First-principles data

LiSc2Mg5 intermetallic in No. 139 by r2SCAN meta-GGA → plasma energy 4.85 eV, root mean square (RMS) electron velocity on the Fermi surface 5.61 ×10⁵ m/s, ρ0 × λ 12.3 ×10⁻¹⁶ Ω m², minimum plasma energy ħω_p 4.51 eV, ωp,max 5.00 eV, ρλ along the most favorable axis 11.5 ×10⁻¹⁶ Ω m²
lanthanum manganese copper nitride (La2MnCuN) in No. 123 by r2SCAN meta-GGA → plasma energy 3.08 eV, root mean square (RMS) electron velocity on the Fermi surface 3.15 ×10⁵ m/s, ρ0 × λ 17.6 ×10⁻¹⁶ Ω m², minimum plasma energy ħω_p 2.85 eV, ωp,max 3.19 eV, ρλ along the most favorable axis 16.0 ×10⁻¹⁶ Ω m²
BiMnSbO6 in No. 102 by r2SCAN+U → plasma energy 2.21 eV, root mean square (RMS) electron velocity on the Fermi surface 3.91 ×10⁵ m/s, ρ0 × λ 40.1 ×10⁻¹⁶ Ω m², minimum plasma energy ħω_p 1.11 eV, ωp,max 2.59 eV, ρλ along the most favorable axis 29.1 ×10⁻¹⁶ Ω m²
IrPt2Cu intermetallic in No. 65 by r2SCAN meta-GGA → plasma energy 7.41 eV, root mean square (RMS) electron velocity on the Fermi surface 6.58 ×10⁵ m/s, ρ0 × λ 6.24 ×10⁻¹⁶ Ω m², minimum plasma energy ħω_p 6.83 eV, ωp,max 8.25 eV, ρλ along the most favorable axis 5.29 ×10⁻¹⁶ Ω m²
La2Ni2Cu intermetallic in No. 127 by r2SCAN meta-GGA → plasma energy 3.51 eV, root mean square (RMS) electron velocity on the Fermi surface 3.43 ×10⁵ m/s, ρ0 × λ 14.9 ×10⁻¹⁶ Ω m², minimum plasma energy ħω_p 3.48 eV, ωp,max 3.57 eV, ρλ along the most favorable axis 13.8 ×10⁻¹⁶ Ω m²
palladium aluminum telluride (Pd8Al2Te) in No. 12 by r2SCAN meta-GGA → plasma energy 4.56 eV, root mean square (RMS) electron velocity on the Fermi surface 5.43 ×10⁵ m/s, ρ0 × λ 13.7 ×10⁻¹⁶ Ω m², minimum plasma energy ħω_p 3.69 eV, ωp,max 5.01 eV, ρλ along the most favorable axis 11.8 ×10⁻¹⁶ Ω m²
zirconium titanium telluride (ZrTi4Te8) in No. 166 by r2SCAN+rVV10 → plasma energy 2.38 eV, root mean square (RMS) electron velocity on the Fermi surface 3.83 ×10⁵ m/s, ρ0 × λ 36.0 ×10⁻¹⁶ Ω m², minimum plasma energy ħω_p 2.20 eV, ωp,max 2.47 eV, ρλ along the most favorable axis 32.2 ×10⁻¹⁶ Ω m²
zirconium rhodium silicide (ZrRhSi3) in No. 65 by r2SCAN meta-GGA → plasma energy 3.80 eV, root mean square (RMS) electron velocity on the Fermi surface 5.43 ×10⁵ m/s, ρ0 × λ 19.8 ×10⁻¹⁶ Ω m², minimum plasma energy ħω_p 2.40 eV, ωp,max 4.64 eV, ρλ along the most favorable axis 13.4 ×10⁻¹⁶ Ω m²
YTh2B6C3 in P6/mmm by r2SCAN meta-GGA → plasma energy 4.48 eV, root mean square (RMS) electron velocity on the Fermi surface 6.47 ×10⁵ m/s, ρ0 × λ 16.5 ×10⁻¹⁶ Ω m², minimum plasma energy ħω_p 4.46 eV, ωp,max 4.51 eV, ρλ along the most favorable axis 15.9 ×10⁻¹⁶ Ω m²
Sc2Pd9Sn intermetallic in No. 123 by r2SCAN meta-GGA → plasma energy 3.47 eV, root mean square (RMS) electron velocity on the Fermi surface 3.78 ×10⁵ m/s, ρ0 × λ 18.2 ×10⁻¹⁶ Ω m², minimum plasma energy ħω_p 2.80 eV, ωp,max 3.76 eV, ρλ along the most favorable axis 16.9 ×10⁻¹⁶ Ω m²
manganese cobalt gallium germanide (Mn2Co2GaGe) in No. 26 by r2SCAN meta-GGA → plasma energy 4.01 eV, root mean square (RMS) electron velocity on the Fermi surface 4.11 ×10⁵ m/s, ρ0 × λ 14.3 ×10⁻¹⁶ Ω m², minimum plasma energy ħω_p 3.74 eV, ωp,max 4.30 eV, ρλ along the most favorable axis 10.6 ×10⁻¹⁶ Ω m²
Ta2MnFe5B2 in P4/mbm by r2SCAN meta-GGA → plasma energy 2.73 eV, root mean square (RMS) electron velocity on the Fermi surface 2.32 ×10⁵ m/s, ρ0 × λ 18.1 ×10⁻¹⁶ Ω m², minimum plasma energy ħω_p 1.96 eV, ωp,max 3.83 eV, ρλ along the most favorable axis 11.7 ×10⁻¹⁶ Ω m²
Y2RhAl in P21/m by r2SCAN meta-GGA → plasma energy 3.12 eV, root mean square (RMS) electron velocity on the Fermi surface 3.34 ×10⁵ m/s, ρ0 × λ 18.8 ×10⁻¹⁶ Ω m², minimum plasma energy ħω_p 2.50 eV, ωp,max 4.02 eV, ρλ along the most favorable axis 12.3 ×10⁻¹⁶ Ω m²
La2IrZn16 intermetallic in No. 160 by r2SCAN meta-GGA → plasma energy 3.00 eV, root mean square (RMS) electron velocity on the Fermi surface 3.58 ×10⁵ m/s, ρ0 × λ 21.8 ×10⁻¹⁶ Ω m², minimum plasma energy ħω_p 2.94 eV, ωp,max 3.11 eV, ρλ along the most favorable axis 20.7 ×10⁻¹⁶ Ω m²
Sr2Ag4Sb3As in P-4m2 by r2SCAN+rVV10 → plasma energy 3.96 eV, root mean square (RMS) electron velocity on the Fermi surface 7.18 ×10⁵ m/s, ρ0 × λ 24.5 ×10⁻¹⁶ Ω m², minimum plasma energy ħω_p 1.64 eV, ωp,max 4.71 eV, ρλ along the most favorable axis 17.7 ×10⁻¹⁶ Ω m²
La2GaSi3 in Imm2 by r2SCAN meta-GGA → plasma energy 4.22 eV, root mean square (RMS) electron velocity on the Fermi surface 6.49 ×10⁵ m/s, ρ0 × λ 18.8 ×10⁻¹⁶ Ω m², minimum plasma energy ħω_p 3.78 eV, ωp,max 4.89 eV, ρλ along the most favorable axis 14.7 ×10⁻¹⁶ Ω m²